{"compound": "orthorhombic intermetallic YSc4Hf", "space_group": "Amm2, orthorhombic", "system": "Ti substituting for Y, 1 in 6", "method": "GGA-PBEsol", "mean density of states in a window of roughly ±0.4 eV centred on EF [states/eV per atom]": 1.492}
{"compound": "Nb3S4", "space_group": "P63/m", "method": "r2SCAN+SOC", "mean density of states in a window of roughly ±0.4 eV centred on EF [states/eV per atom]": 0.417}
{"compound": "monoclinic intermetallic AuZn5", "space_group": "P2_1/m, monoclinic", "method": "HSEsol", "mean density of states in a window of roughly ±0.4 eV centred on EF [states/eV per atom]": 0.216}
{"compound": "LuAlSi", "space_group": "Cmcm", "system": "neutral Al vacancy, 36-atom cell", "method": "HISS", "mean density of states in a window of roughly ±0.4 eV centred on EF [states/eV per atom]": 0.254}
{"compound": "rhombohedral CuGeAsTe", "space_group": "R3m, rhombohedral", "system": "neutral As self-interstitial, 28-atom cell", "method": "r2SCAN meta-GGA", "mean density of states in a window of roughly ±0.4 eV centred on EF [states/eV per atom]": 0.360}
{"compound": "SrAu4Zn6", "space_group": "P-6m2", "method": "TM", "mean density of states in a window of roughly ±0.4 eV centred on EF [states/eV per atom]": 0.373}
{"compound": "W2C", "space_group": "P-31m", "system": "Sb substituting for W, 1 in 18", "method": "GGA-PBEsol", "mean density of states in a window of roughly ±0.4 eV centred on EF [states/eV per atom]": 0.519}
{"compound": "tetragonal hafnium nickel silicide HfNi2Si2", "space_group": "I4/mmm, tetragonal", "system": "Ru substituting for Hf, 1 in 5", "method": "GGA-PBEsol", "mean density of states in a window of roughly ±0.4 eV centred on EF [states/eV per atom]": 0.522}
{"compound": "trigonal Ta2WSe2Te4", "space_group": "P3m1, trigonal", "system": "Br substituting for Se (site 1 of 2), 1 in 8", "method": "r2SCAN+rVV10", "remark": "doubtful: the cells may differ in a second way, such as a distortion that only some of them made, so their differences needn't come from the stated change", "mean density of states in a window of roughly ±0.4 eV centred on EF [states/eV per atom]": 0.564}
{"compound": "TaNb4VC3", "space_group": "P3m1", "system": "O substituting for C (next to 3 Nb and 3 V), 1 in 12", "method": "BEEF-vdW", "mean density of states in a window of roughly ±0.4 eV centred on EF [states/eV per atom]": 0.482}
{"compound": "tetragonal tantalum titanium carbide TaTi4C5", "space_group": "I4/m, tetragonal", "method": "HISS", "mean density of states in a window of roughly ±0.4 eV centred on EF [states/eV per atom]": 0.136}
{"compound": "Ca9In4N", "space_group": "P-1", "system": "neutral Ca vacancy (13-fold site), 28-atom cell", "method": "HSE06 hybrid DFT", "mean density of states in a window of roughly ±0.4 eV centred on EF [states/eV per atom]": 0.502}